With GGA-PBEsol, we obtain for OsRe₇ (P6̄m2) an average volume per atom of 14 Å³/atom.
Calculations on TiZnO₃ (Cmc2₁) with r²SCAN yield an average volume per atom of 11 Å³/atom.
With r²SCAN, we obtain for SnPb₂Mg₂S₅ (R3m) (at 4 GPa) an average volume per atom of 21 Å³/atom.
With r²SCAN, we obtain for BeZnSeTe (P3m1) (at 1.5 GPa) an average volume per atom of 22 Å³/atom.